Computed values

Within HISS, WRu₁₂ (001) [Im-3] (d_slab = 3.6 Å) is found to have an average DOS within approximately ±0.2 eV of the Fermi level of 0.572 states/eV per atom.
A (001) film of LiInF3 (about 13 Å thick (on the ordered crystal's own axes), with Ga for the outermost In) was studied in r2SCAN, where its average DOS within approximately ±0.2 eV of the Fermi level equals 0.343 states/eV per atom.
TaNi4Ga [C2/m] was studied in r2SCAN+rVV10, where its average DOS within approximately ±0.2 eV of the Fermi level equals 0.514 states/eV per atom.
HfIr₂In [I4/mmm] was studied in r2SCAN+D3(BJ)+SOC, where its average DOS within approximately ±0.2 eV of the Fermi level equals 0.220 states/eV per atom and its Fermi-surface average of v_F equals 8.761 10⁵ m/s.
Within r2SCAN, YRh₂Zn₄ (100) [P4₂/mnm] (d_slab = 3.7 Å) is found to have an average DOS within approximately ±0.2 eV of the Fermi level of 0.358 states/eV per atom.
A (0001) film of Rh2Pd3 (about 11 Å thick ({111} on the underlying cubic axes), with Ru for the outermost Rh) was studied in LDA, where its average DOS within approximately ±0.2 eV of the Fermi level equals 1.501 states/eV per atom.
Within HSE06, a (010)-oriented film of Zr₂ZnAl (thickness t ≈ 8 Å (ordered-cell indices), Sn substitution at the outermost Al sites) is found to have an average DOS within approximately ±0.2 eV of the Fermi level of 0.764 states/eV per atom.
Within BEEF-vdW, the (0001) surface of Mg3Ag2Ga4Al2 [P-3m1] (12.2 Å film) is found to have an average DOS within approximately ±0.2 eV of the Fermi level of 0.339 states/eV per atom.
Within r2SCAN+rVV10, ScGeSe (100) [P4/nmm] (d_slab = 9.2 Å) is found to have an average DOS within approximately ±0.2 eV of the Fermi level of 0.414 states/eV per atom.
Ti₂Co (101) [I4/mmm] (d_slab = 11.3 Å) was studied in LDA, where its average DOS within approximately ±0.2 eV of the Fermi level equals 1.063 states/eV per atom and its maximum atom-resolved spin moment equals 0.000 μB.
Within PBEsol, FeRh₅Ga₄ [P4/mmm] is found to have an average DOS within approximately ±0.2 eV of the Fermi level of 0.471 states/eV per atom, a spin polarization near E_F of -47.07 % and a maximum atom-resolved spin moment of 3.152 μB.
NbW4Mo5 [P4/mmm] was studied in r2SCAN, where its average DOS within approximately ±0.2 eV of the Fermi level equals 0.542 states/eV per atom.
Within PBEsol, Ti₂Ru₄PtAl₃ [R3m] is found to have an average DOS within approximately ±0.2 eV of the Fermi level of 0.354 states/eV per atom, a modulus of rigidity (Hill average) of 119.0 GPa, a Hill-averaged Young's modulus of 304.2 GPa, an elastic stiffness constant C11 of 390.8 GPa, an elastic stiffness constant C12 of 147.0 GPa and an elastic stiffness constant C13 of 149.7 GPa.
AuAsTe (100) [C2/m] (d_slab = 11.9 Å) was studied in PBEsol (remark: doubtful), where its average DOS within approximately ±0.2 eV of the Fermi level equals 0.416 states/eV per atom.
Within HSE06, D019 WIr₃ (10-10) (d_slab = 19.0 Å) (remark: doubtful) is found to have an average DOS within approximately ±0.2 eV of the Fermi level of 0.485 states/eV per atom.
LaRhGe [I4₁md] was studied in PBEsol, where its average DOS within approximately ±0.2 eV of the Fermi level equals 0.625 states/eV per atom.